Simulation summary

At the r2SCAN level, a neutral native La interstitial in lanthanum iridium telluride La$_{6}$IrTe$_{2}$ (space group P31m) (simulation box of 27 atoms) shows a N(E) within ~0.4 eV of E$_{F}$ of 0.914 states/eV per atom. At the TM level, a Nb substitutional on vanadium in Cu3Au-type Pt$_{3}$V (1 out of 8) shows a N(E) within ~0.4 eV of E$_{F}$ of 0.868 states/eV per atom, a spin polarization near E$_{F}$ of 63.01 %, a cell spin magnetic moment of 10.03 μB and a maximum spin magnetic moment on a single atom of 1.541 μB. At the HSE06 level, C substituting for N (site 2 of 7) in HfZr4Ti2N7 (space group R3m) (4.76% C) shows a N(E) within ~0.4 eV of E$_{F}$ of 0.290 states/eV per atom. At the LDA level, intermetallic Ti$_{3}$CuAl$_{2}$ (space group P2/m) shows a N(E) within ~0.4 eV of E$_{F}$ of 0.972 states/eV per atom. According to r2SCAN, Ba3Ag4In2 (space group C2/m) has a N(E) within ~0.4 eV of E$_{F}$ of 0.643 states/eV per atom. At the r2SCAN+SOC level, intermetallic PdCuSn$_{4}$ (space group Fmmm) shows a N(E) within ~0.4 eV of E$_{F}$ of 0.395 states/eV per atom. According to r2SCAN+rVV10, a neutral Ta-on-W antisite (next to 1 S and 5 Se) in TaW3S3Se5 (space group Cm) (24-atom cell) has a N(E) within ~0.4 eV of E$_{F}$ of 0.407 states/eV per atom. At the OFR2 level, Be substituting for Bi in La2BiO2 (space group I4/mmm) (1 in 5) shows a N(E) within ~0.4 eV of E$_{F}$ of 0.166 states/eV per atom. According to optB88-vdW, intermetallic Nb$_{14}$WMn (space group P4/mmm) has a N(E) within ~0.4 eV of E$_{F}$ of 1.227 states/eV per atom. At the LDA level, corundum-type Ti2O3 (space group R-3c) shows a N(E) within ~0.4 eV of E$_{F}$ of 0.582 states/eV per atom. According to HSE06, intermetallic Au$_{2}$Cu$_{2}$Sn (space group P4/mbm) has a N(E) within ~0.4 eV of E$_{F}$ of 0.226 states/eV per atom. According to r2SCAN, a neutral missing Zr atom in intermetallic ZrCuAl (space group P31m) (simulation box of 27 atoms) has a N(E) within ~0.4 eV of E$_{F}$ of 0.543 states/eV per atom. At the PBEsol level, a neutral missing P atom in Pt$_{7}$CaSb$_{2}$P$_{2}$ (space group I4/mmm) (simulation box of 24 atoms) (remark: doubtful: the average over energy may be far from the value at the Fermi level itself, and can even change the other way) shows a N(E) within ~0.4 eV of E$_{F}$ of 0.375 states/eV per atom. At the HISS level, intermetallic Mg$_{14}$ZnGa (space group P$\bar{6}$m2) shows a N(E) within ~0.4 eV of E$_{F}$ of 0.306 states/eV per atom. According to HSE06, a Cd substitutional on Ta in L12 Rh$_{3}$Ta (1 out of 8) has a N(E) within ~0.4 eV of E$_{F}$ of 0.407 states/eV per atom. At the TASK level, a Ga substitutional on Au in intermetallic Rh$_{2}$AuIn (space group P4/mmm) (12.5% Ga doping) shows a N(E) within ~0.4 eV of E$_{F}$ of 0.732 states/eV per atom. At the optB88-vdW level, CaAuBi (space group F-43m) shows a N(E) within ~0.4 eV of E$_{F}$ of 0.148 states/eV per atom. According to r2SCAN+D3(BJ), Mg4Pt5Al (space group P4/mmm) has a N(E) within ~0.4 eV of E$_{F}$ of 0.227 states/eV per atom. At the HSE06 level, ZrTi6Sn4 (space group R-3m) shows a N(E) within ~0.4 eV of E$_{F}$ of 0.671 states/eV per atom. At the r2SCAN+D3(BJ)-ATM level, WC-type ZrTe shows a N(E) within ~0.4 eV of E$_{F}$ of 0.215 states/eV per atom. At the PBEsol level, a neutral S-on-Pd antisite in VPdS2 (space group P-6m2) (36-atom cell) shows a N(E) within ~0.4 eV of E$_{F}$ of 0.542 states/eV per atom. At the r2SCAN+SOC level, an I substitutional on Se in barium gold selenide Ba$_{2}$AuSe (space group Cmcm) (1 out of 8) shows a N(E) within ~0.4 eV of E$_{F}$ of 0.569 states/eV per atom. At the OFR2 level, a neutral missing Pt atom (8-fold site) in calcium zirconium platinum germanide Ca$_{2}$ZrPt$_{3}$Ge$_{4}$ (space group P$\bar{4}$m2) (simulation box of 30 atoms) shows a N(E) within ~0.4 eV of E$_{F}$ of 0.473 states/eV per atom. At the PBEsol level, a Li substitutional on Pd in intermetallic Sc$_{4}$RhPd$_{2}$In (space group R$\bar{3}$m) (1 out of 8) shows a N(E) within ~0.4 eV of E$_{F}$ of 0.672 states/eV per atom.